| compound | space group | case | functional | remark | result |
|---|---|---|---|---|---|
| β-Si<sub>3</sub>N<sub>4</sub>(0001) slab capped with 6.0 NH<sub>2</sub>/nm² and 6.0 NH/nm² | - | etch step (*N)2(*NH)SiF + H2O(g) → (*N)2SiF(OH)···*NH2 (H2O adding across the Si-N back bond (to *NH); biaxially strained by -4%), 1.38 nm² supercell | HSE06-D3(BJ)//r²SCAN+rVV10 | r2SCAN+rVV10 missed its lab check on barriers | activation barrier (from the adsorbed state) 1.97 eV; transition-state energy (relative to the separated reactants) 1.54 eV; reverse barrier 0.77 eV |
| SrNiGe<sub>2</sub> | Cmcm | DFT-r2SCAN optimised structure, c<sub>0</sub> < a<sub>0</sub> < b<sub>0</sub> | PBEsol + Boltzmann transport with a constant relaxation time | the same calculation in r2SCAN missed its lab check on Hall coefficients for a constant mean free path; a component's sign depends on the scattering that is assumed; so anisotropic that a polycrystal's value can lie far from the mean | ordinary weak-field Hall coefficient at 295 K (negative if electron-like) (field along a) 4.08 ×10⁻¹⁰ m³/C; ordinary weak-field Hall coefficient at 295 K (negative if electron-like) (field along b) 0.585 ×10⁻¹⁰ m³/C; ordinary weak-field Hall coefficient at 295 K (negative if electron-like) (field along c) 0.459 ×10⁻¹⁰ m³/C; ordinary weak-field Hall coefficient at 295 K (negative if electron-like) (averaged over directions) 1.71 ×10⁻¹⁰ m³/C |
| substrate-free HfO<sub>2</sub> film with a thickness of 4 cation layers, cut parallel to the (101) plane of the polar Pca21 crystal | - | polar axis ∥ c, adsorbate-free | one-shot HSE06 on r²SCAN+rVV10 orbitals and geometries | not checked against measurements; the k-mesh can miss a band edge | ionisation energy (polarization's positive face) 6.01 eV; ionisation energy (polarization's negative face) 7.15 eV; electron affinity (polarization's positive face) 1.66 eV; electron affinity (polarization's negative face) 2.79 eV; theoretical band gap (counting any surface states) 4.36 eV |
| SiO<sub>2</sub>(101) (α-cristobalite, 4.9 NH<sub>2</sub>/nm²) | - | reaction N-H* + HfCl4 → N-HfCl3* + HCl (first ligand exchange), surface cell area 1.63 nm² | transition-state theory on ωB97M-V//r²SCAN+rVV10 | r2SCAN+rVV10 missed its lab check on barriers; the products lie above the transition state; the surface is metastable, as it has a lower form | log10 of the rate constant of crossing the barrier in s⁻¹ (from the adsorbed state, 100 °C) -3.6; log10 of the rate constant of crossing the barrier in s⁻¹ (from the adsorbed state, 200 °C) -0.3; log10 of the rate constant of crossing the barrier in s⁻¹ (from the adsorbed state, 300 °C) 1.9; log10 of the rate constant of crossing the barrier in s⁻¹ (from the adsorbed state, 400 °C) 3.4 |
| the aqueous cleavage of the Si-N bond of SiF-NH at a corner of the cage Si4(NH)6, whose other corners bear H (a cluster model of silicon nitride) by HF | - | 3 further explicit waters, etchant at 1 mol/L, an alternative to the lowest path found, associative path | ωB97M-V/C-PCM//B3LYP-D4 | this method missed its lab check; ωB97M-V's Si-N barriers are far below those from measured etch rates | Gibbs energy barrier at 25 °C (largest rise from the reactants or any minimum reached first) 53.6 kJ/mol |
| gas-phase reaction YCl2(NHtBu) → YCl2 + NHtBu | - | - | CCSD(T)//PBE0-D3(BJ) | not checked against measurements | bond dissociation enthalpy at 298 K 403.7 kJ/mol |
| one Mg atom on free-standing monolayer h-BN with a Stone-Wales defect | - | at its deepest site | r²SCAN+rVV10 | the atom heals the defect | height above the sheet's mid-plane 3.60 Å; Bader charge of Mg 0.06 e; Hirshfeld moment of Mg 0.00 μB; net spin moment 0 μB; shortest Mg-B distance 3.74 Å; shortest Mg-N distance 3.79 Å |
| AlH(N(CH<sub>3</sub>)<sub>3</sub>)* → Al(N(CH<sub>3</sub>)<sub>3</sub>)* + H* on the Al/Rh-terminated RhAl(110) surface | - | - | rev-vdW-DF2 | this method missed its lab check | activation barrier from the adsorbed reactant 0.03 eV |
| cubic AlSb | - | indium-for-aluminum substitution (InAl), under the most favourable growth conditions for the dopant, Δμ_In = -0.41 eV and Δμ_Al = -0.48 eV relative to the elemental phases | r²SCAN+rVV10 with HSE06 band edges | not checked against measurements | formation energy with Fermi level at valence band top (charge 0) 0.06 eV; formation energy with Fermi level in mid gap 0.06 eV |
| clean W(110) surface | - | reaction HfCp(NMe2)3 → C11H22HfN3* + H* (by C-H scission; HfCp(NMe2)3 = (cyclopentadienyl)tris(dimethylamido)hafnium) at a full inhibitor layer of 1,2,4-triazole (bound by triazole → C2H3N3*; 2.7 per nm²), in-plane cell area 1.48 nm², pressure of the gas 10 Pa | transition-state theory on rev-vdW-DF2//r²SCAN+rVV10 | not checked against measurements; a product has no bond to the surface, and might desorb; assumes that the H is carried off; with estimated vibrations | log10 of the net rate per site in s⁻¹, ignoring competing reactions (150 °C) -3.4; log10 of the net rate per site in s⁻¹, ignoring competing reactions (250 °C) -4.1; log10 of the net rate per site in s⁻¹, ignoring competing reactions (350 °C) -4.5 |
| amorphous InGaZnO4 | - | Zn atom (neighbours O at 1.89, 1.95 and 1.99 Å; H at 1.75 Å; nearest metal Ga at 2.97 Å; 1.75 Å from the defect) at an O vacancy holding one H (charge +1; as H on metal; the missing O was bonded to 1 In and 2 Zn; nearest metals Zn at 2.0 Å, In at 2.1 Å, Zn at 2.3 Å, Ga at 2.8 Å and Ga at 3.0 Å) | HSE06 ΔSCF on r²SCAN geometries | not checked against measurements; a learned potential made the glass; without the cell's charged background, about 0.2 eV higher per unit of positive charge | core-level Zn 2p binding-energy shift (relative to its element's mean in the defect-free film) 0.23 eV |
| bare Ru(0001) surface | - | ordered monolayer of the phosphonic acid C6H7O3P (R-PO(OH)2 → RPO3H* + ½ H2, R = phenyl), surface density 3.97 molecules per nm², 2 in each cell | rev-vdW-DF2 | this kind of calculation missed its lab check | monolayer thickness (from the uncoated surface's top atom to the molecules', not counting H) 7.3 Å |